Calculated properties

Compound	Space group	Case	Method	Minimum optical phonon frequency ω_min at the Γ point (imaginary modes negative) [cm^-1]
HfMoSi4C6	Pmm2, no. 25	-	MACE-MPA-0 (machine-learned potential)	-32.99
YHf2Rh3	P4/mmm, no. 123	-	DFT-PBEsol	54.07
HfZrHg2	P4mm, no. 99	-	DFT-PBEsol	82.18
zincblende gallium monoarsenide	-	[001], [110] shear strain component = +4.5%	DFT-HSE06	260.5
In6BAs7	R3m	-	DFT-PBEsol	24.89
YNiAuZn	R3m, no. 160	at the lattice parameters of YNiCuZn	DFT-HSE06	99.05
Sc2Pb	P63/mmc, no. 194	-	DFT-PBEsol	56.53
Ti4Fe	I4/m, no. 87	-	MACE-MPA-0 (machine-learned potential)	82.65